Calculated properties

freestanding (100)-oriented ZrO₂ thin film 6 cation layers thick, cut from the ferroelectric orthorhombic Pca2_1 phase, polar axis along c, 1×2 supercell, clean surfaces, 2 Lu substituting for Zr in the second cation layer, 1 O vacancy, both per 51 Å² supercell by PBEsol on r²SCAN+rVV10 geometries (remark: not checked against measurements; the doped film is only metastable) → solution energy of Lu taking up bixbyite Lu₂O₃ and giving off monoclinic ZrO₂ 0.381 eV per Lu, change in the vacuum level difference across the slab relative to the undoped slab (surface closer to the dopants minus surface farther away) -0.31 eV